formula, symmetry, method, energy offset between the first and second valence bands [eV]
CsBe2(BO3)F2 (cesium beryllium borate fluoride), R32, r²SCAN, 0.00
C17H13N3O2S, P-1, r2SCAN+rVV10, 0.00
Mg3Sb2 (trimagnesium diantimonide), Ia-3, r2SCAN+rVV10, 0.00
ScNbO4 (scandium orthoniobate), C2/m, r²SCAN, 0.00
BaTaSbS6, P312, r2SCAN+rVV10, 0.00
ordered Rb1.5K0.5AuAs, Pm, r2SCAN+rVV10, 0.61
Hg7P4Br6, P21/c, r2SCAN+rVV10, 0.00
CsRb2Au3P2, R-3m, r2SCAN+rVV10, 0.23
KBeGaBr4, P21/m, r2SCAN+rVV10, 0.00
AgBiO(SeO4), C2/c, r²SCAN, 0.85
NdTmH2Br4, P-6m2, r2SCAN+rVV10, 0.45
Ca3In2P4, C2/c, r²SCAN, 0.30
BaSrSiO4, P21/m, r²SCAN, 0.04
Cs3YF6, P21/c, r²SCAN, 0.00
C8H2O3Cl2, C2/c, r2SCAN+rVV10, 0.32
ordered Mg0.25Zn0.75S, Pm, r²SCAN, 0.01